Computed values

Compound & Space group & Method & Remark & Energy of formation [eV/atom] \\
\hline
LiCd2GaSe3S & No. 9 & DFT (r2SCAN) & - & -0.89 \\
Cd3Pb3S2Se4 & No. 156 & DFT-PBEsol & - & -0.42 \\
ScPd6Sn2 & No. 189 & hybrid DFT (HSE06) & - & -0.82 \\
RbK2P & No. 221 & DFT (r2SCAN) & - & -0.08 \\
Cs4RhO4 & C2/m & DFT (LDA) & doubtful: it includes the strain energy of another functional's geometry & -1.54 \\
ordered ZnSe0.2Te0.8 & No. 82 & DFT-PBEsol & - & -0.45 \\
Mg2PbF6 & No. 162 & hybrid DFT (HSE06) & - & -3.27 \\
Ca8CuNi3 & No. 6 & DFT (r2SCAN) & - & -0.08 \\
MgCu2In2S5 & No. 9 & DFT (r2SCAN) & - & -0.83 \\
Au2B2S2TeSe & No. 5 & rev-vdW-DF2 & - & -0.03 \\
RuNi6Cu & No. 123 & vdW-DF-cx & doubtful: it includes the strain energy of another functional's geometry & 0.07 \\
Pb2ZrTiN4 & P4mm & PET-MAD-S 1.6 (machine-learned potential) & - & -0.83 \\
LiYNiSn & F-43m & WC & - & -0.63 \\
SrNb2O5 & Cmmm & DFT (LDA) & doubtful: it includes the strain energy of another functional's geometry & -3.26 \\
Cd3STe2 & No. 44 & PET-OMAD-S (machine-learned potential) & - & -0.44 \\
Cr5Al2C3 & No. 166 & BEEF-vdW & doubtful: it includes the strain energy of another functional's geometry & -0.11 \\
CdZn5Se2Te4 & P3m1 & hybrid DFT (HSE06) & - & -0.65 \\
Ag2TcF6 & No. 164 & vdW-DF3-opt2 & doubtful: it includes the strain energy of another functional's geometry & -1.54 \\
Pb3In2O5Se & P4/mmm & DFT-PBEsol & - & -1.11 \\
Ga6AsBi5 & No. 21 & DFT (r2SCAN) & - & -0.07 \\
C16H11BrO & No. 1 & TM & doubtful: it includes the strain energy of another functional's geometry & -0.08 \\
Ti3Fe4Ga & No. 123 & SCAN & - & -0.32 \\
TaVPt2Se8 & P-1 & rVV10 & - & -0.43 \\
TlBiTe & No. 62 & PET-OMat-S (machine-learned potential) & - & -0.15 \\